Compound	Case	Theory	Remark	Relative enthalpy at 298 K (vs. separated reactants) [kJ mol⁻¹]
association complex formed by TaH2(CH3)Cl2 and AlH3 in the gas phase before they exchange ligands to yield TaH3Cl2 and AlH2(CH3)	spin-zero state	PW6B95-D3(BJ)//ωB97X-D3(BJ)	not checked against measurements	-153.9